| Compound | Symmetry | Theory | Modulus of rigidity [GPa] | Young's modulus [GPa] |
|---|---|---|---|---|
| barium thorium oxide | Pm3̄m | r2SCAN | 54 | 140 |
| LaRuGeH | P4/nmm | r2SCAN | 55 | 136 |
| OsY₂ | Pnma | r2SCAN | 20 | 57 |
| BaTeS₃ | Pnma | r2SCAN | 15 | 37 |
| VBi₈Si₇O₂₈ | P1 | r2SCAN | 31 | 81 |
| Fe2CoGa4 | C2/m | r2SCAN | 55 | 142 |
| Ir₃Co | Pm3̄m | r2SCAN | 185 | 465 |
| AuPd₁₅La₁₆Sb₃₂ | I4̄2m | r2SCAN+rVV10 | 30 | 79 |
| V₇OsAg₈F₄₈ | R3̄ | r2SCAN | 8 | 20 |
| Zn₁₅Nd₂Ge₂ | R3̄m | r2SCAN | 49 | 123 |
| Cs₂TeOF₄ | Cmcm | r2SCAN+rVV10 | 12 | 32 |
| Ag₂C₃S₃ | P1̄ | r2SCAN | 12 | 32 |
| Ta₅K₂O₉ | P4/mmm | r2SCAN | 126 | 315 |
| Zr2RhAu3 | P4/mmm | r2SCAN | 13 | 39 |
| AlUGe₂ | P4/mmm | r2SCAN | 62 | 152 |
| Ag₂AsSe₃ | Imm2 | r2SCAN+rVV10 | 7 | 20 |